Calculated properties

[DFT-PBEsol] Hf0.5Zr0.5O2 with the monoclinic P21/c structure and 6.25% cationic substitution by Ti, clamped to the polar phase's (111) plane at +2% biaxial strain, in its own lowest orientation, one quasi-random Hf15Zr15Ti2O64 cell (remark: not checked against measurements): mean static dielectric constant at fixed strain = 22.1, clamped static out-of-plane κ for a long axis about 55° and a 2-fold axis about 55° to the film normal, the normal lying in the obtuse angle = 23.0, direction-averaged optical permittivity = 5.44, lowest principal static κ at fixed strain = 17.6, intermediate principal clamped static permittivity ε^S = 23.9, highest principal component of the static clamped-strain permittivity = 24.9
[optB88-vdW//rev-vdW-DF2] the reaction cod* → cyclo[CCH2CH2CHCHCH2CH2CH]* + H* on Ir(111), cod: 1,5-cyclooctadiene (remark: not checked against measurements): energy of reaction with all species adsorbed separately = -0.35 eV
[LC-ωPBE-D3(BJ)/SMD//B3LYP-D4 with no outer waters and a literature proton hydration energy] reaction of [NbO(OH)3(H2O)2] with H⁺ and Cl⁻ in water to give [NbOCl(OH)2(H2O)2] and H2O (remark: not checked against measurements, and ωB97M-V/SMD's mean absolute error on binding constants is 8.1 log units): logarithm of the equilibrium constant (log_10 K) at 25 °C = 10.1
[DFT (r2SCAN)] amorphous phase of In-Ga-Zn-O with 2:1:2 cation stoichiometry, O atom (bonded to 2 In and 1 Zn at 1.96 to 2.08 Å), defect-free, quenched sample 4 (remark: such values missed their lab check; a learned potential made the glass): ¹⁷O QCC (C_Q) = 5.87 MHz, EFG tensor asymmetry = 0.58
[hybrid DFT (HSE06)] c-elemental silicon, interstitial Be atom, in its lowest form at each charge: shift of the defect formation energy on -1.5% hydrostatic volume change, q = +1, Fermi level pinned at the valence band maximum = 44 meV, shift of the defect formation energy on +1.5% hydrostatic volume change, q = +1, Fermi level pinned at the valence band maximum = -42 meV, formation energy shift for q = +1 at EF = EV under -2% in-plane biaxial strain on (001), energetically preferred orientation = 159 meV, formation energy shift for q = +1 at EF = EV under +2% in-plane biaxial strain on (001), energetically preferred orientation = 87 meV, strain-induced shift in formation energy for the lowest-energy defect orientation, uniaxial stress along [110], -1% strain, q = +1, EF = E_VBM = 61 meV, strain-induced shift in formation energy for the lowest-energy defect orientation, uniaxial stress along [110], +1% strain, q = +1, EF = E_VBM = -10 meV
[r²SCAN+rVV10 with PBEsol's Born charges and ε∞] rutile TiO2 with 2 Ga for Ti and 1 O vacancy in 8 formula units, lowest arrangement found, (110) film clamped to the lattice of RuO2, space group P1, the ideal rutile cell's axes a ≤ b, single domain at 0 K and fixed strain (remark: this method missed its lab check; for one orientation of the dopants; the cell is polar, so this may be a frozen ferroelectric's response; undoped rutile TiO2 comes out much too soft): relative permittivity normal to the film between −1 and +1 MV/cm = 94.4, out-of-plane induced polarization at 1 MV/cm (stiffer sense) = 6.19 μC/cm2, volumetric energy storage density (ESD) at 1 MV/cm across the film thickness in the stiffer bias polarity = 2.93 J/cm³
[RPBE ΔSCF on r²SCAN+rVV10 geometries] clean W(110), C atom (in C8H8O2Ru; bonded to H, 2 C and Ru; one of 4 alike) of reacted tricarbonyl(1,3-cyclohexadiene)ruthenium (split into C8H8O2Ru (on W) and CO (on W)), coverage 0.88 per nm² (remark: its lab check passed, but had no case like this; other products may be lower): C 1s BE (vs. EF, one-point calibration to experiment) = 283.72 eV
[DFT (r2SCAN)] low-density amorphous structure of InGaZnO4 at 5.24 grams per cubic centimetre, O atom (bonded to 2 Ga and 1 Zn at 1.84 to 1.93 Å), defect-free, quenched sample 1 (remark: such values missed their lab check; a learned potential made the glass): ¹⁷O QCC (C_Q) = 4.66 MHz, EFG tensor asymmetry = 0.70
[RPBE on r²SCAN geometries] hexagonal titanium (space group No. 194), Ag diffusing interstitially (remark: not checked against measurements; activation energies built on it missed their lab check): migration barrier within the (001) plane = 0.56 eV, diffusion barrier between interstitial sites, excluding paths that rest on a host atom's site = 0.23 eV
[harmonic transition-state theory on optB88-vdW//rev-vdW-DF2] surface reaction AlClF2_ads → AlF2_ads + Cl_ads on RhAl(110), Al/Rh termination (remark: the same calculation in rev-vdW-DF2 missed its lab check on barriers): log10 k_fwd (s⁻¹) at 200 °C = 10.3, log10 k_fwd (s⁻¹) at 300 °C = 10.7, log10 k_fwd (s⁻¹) at 400 °C = 10.9, log10(k_rev/s⁻¹) at 300 °C, per site at unit coverages = 9.9, log10 of the reaction probability per gas-surface collision at 300 °C = 0.0
[DFT (r2SCAN)] P63mc 4H-SiC with 0.781% substitution of Si by Al (3.8×10²⁰ cm⁻³), periodic array of neutral dopants, site beside 4 C (hexagonal), at the undoped r2SCAN lattice, site symmetry 3m, no spin-orbit coupling (remark: the same calculation in HSE06 missed its lab check; another form is close in energy, and other methods may prefer it): theoretical bandgap shift upon doping, measured between the host-like band edges = -0.041 eV
[ωB97M-V//ωB97X-D3(BJ)] gaseous SiH(NMe3), name: hydrido(trimethylamine)silicon (remark: not checked against measurements): first adiabatic ionization energy = 5.78 eV